{"formula": "near-interfacial B_Si defect with H incorporated in Si4O5N2-on-Si(001)", "case": "1.1 Å on the silicon side of interface no. 1", "xc": "r2SCAN", "remark": "one site in one model; includes a wider rearrangement of the stack; not checked against measurements", "E_b(H) at constant q = +1 (vs. free H atom, E_b > 0 means bound) [eV]": 0.47}